{"compound": "cubic TiNb2Mo", "space_group": "Fm-3m", "system": "(110)-oriented surface, 11.3 Å thick film", "method": "optB88-vdW", "work function [eV]": 4.64}
{"compound": "trigonal ordered Sc0.25In0.25Al0.5N", "space_group": "P3m1", "method": "MN15", "calculated widest gap near the Fermi level [eV]": 3.873, "calculated gap between filled and empty levels [eV]": 3.873}
{"compound": "orthorhombic Gd3InO6", "space_group": "Cmc2_1", "system": "neutral In antisite on the Gd site (In_Gd) (site 1 of 2), periodic cell with 40 atoms", "method": "HSE06 hybrid DFT", "calculated widest gap near the Fermi level [eV]": 3.642, "calculated gap between filled and empty levels [eV]": 3.642, "net spin moment of the cell [μB]": 77, "largest spin moment on one atom [μB]": 6.936}
{"compound": "tetragonal Sc5SbTe4", "space_group": "I4/m", "system": "(100)-oriented surface, 9.2 Å thick film", "method": "HISS", "work function [eV]": 3.07}
{"compound": "SrNiF4", "system": "(010) film, about 7 Å thick (on the ordered crystal's own axes), with Br for the outermost F", "method": "BEEF-vdW", "net moment [μB per atom]": 0.33}
{"compound": "rhombohedral ordered Cd0.75Zn0.25S0.25Te0.75", "space_group": "R3m", "system": "(11-20)-oriented surface, 8.8 Å thick film", "method": "optPBE-vdW", "calculated band gap [eV]": 1.39}
{"compound": "hexagonal ordered Ta0.5Nb1.5CN", "space_group": "P-6m2", "system": "neutral C self-interstitial (C_i), periodic cell with 32 atoms", "method": "DFT (PBEsol)", "density of states within about 0.4 eV of the Fermi level [states/eV per atom]": 0.314}
{"compound": "monoclinic Pb3Sn2Se2Te3", "space_group": "C2/m", "system": "(110)-oriented surface, 8.3 Å thick film", "method": "HSE06 hybrid DFT", "calculated band gap [eV]": 1.19}
{"compound": "monoclinic CdSnBeSe3", "space_group": "P2_1/m", "method": "DFT-LDA", "calculated band gap [eV]": 0.00}
{"compound": "Hf6Zr2N", "space_group": "Fm-3m", "system": "(111) surface, 5.1 Å film", "method": "DFT (PBEsol)", "density of states within about 0.2 eV of the Fermi level [states/eV per atom]": 1.381}
{"compound": "trigonal Ba2SeH2", "space_group": "P-3m1", "system": "(10-11)-oriented surface, 13.9 Å thick film", "method": "DFT (PBEsol)", "ionization potential [eV]": 2.85}
{"compound": "Cd2ZnS2Se", "space_group": "R3", "system": "neutral S vacancy (next to 2 Cd and 2 Zn), 48-atom cell, from the pure elements", "method": "DFT (PBEsol)", "defect formation energy [eV]": 2.70}
{"compound": "orthorhombic Fe2Pd3Ni3", "space_group": "Pmmm", "system": "neutral O at an interstitial site (O_i), periodic cell with 32 atoms", "method": "DFT (PBEsol)", "density of states within about 0.4 eV of the Fermi level [states/eV per atom]": 0.924, "spin polarisation near the Fermi level [%]": -58.26, "net spin moment of the cell [μB]": 37.07, "largest spin moment on one atom [μB]": 3.111}
{"compound": "tetragonal In2Al8N8SbAs", "space_group": "P-4", "method": "r2SCAN meta-GGA", "remark": "doubtful", "hole mass (harmonic mean over directions) [m_e]": 2.179}
{"compound": "TiIrAu", "space_group": "C2/m", "system": "(100) surface, 8.7 Å film", "method": "optB88-vdW", "work function [eV]": 4.71}
{"compound": "rhombohedral MnC2O6", "space_group": "R-3", "system": "two-dimensional structure, 4L", "method": "r2SCAN+rVV10", "net moment [μB per atom]": 0.33}